First-principles data

With DFT (PBEsol), we obtain for La2Zn4AlGa3 in C222 (remark: without LO-TO splitting) a highest phonon wavenumber at q = 0 (without LO–TO splitting) of 265 cm⁻¹.
With PET-OMat-S (machine-learned potential), we obtain for PtPdSn in C2/m (remark: without LO-TO splitting) a highest phonon wavenumber at q = 0 (without LO–TO splitting) of 160 cm⁻¹.